Calculated properties

4H-SiC, at 5 gigapascals by PBE → static εr 10 [experiment: SiC (4H, P63mc) at ambient pressure: static permittivity = 9.7 (300 K)]
w-BN in P63mc, hexagonal, ε_biax = +0.8% in the (10-10) plane by PBEsol → static εr 7 [experiment: unstrained BN (phase not stated): static permittivity = 7.1 (298 K, from infrared measurement)]
3R-WS2 in R3m, -0.75% biaxial strain in the (0001) plane by r²SCAN+D3(BJ) → static εr 11
cubic perovskite RbZnF3 in Pm-3m by r2SCAN → static εr 7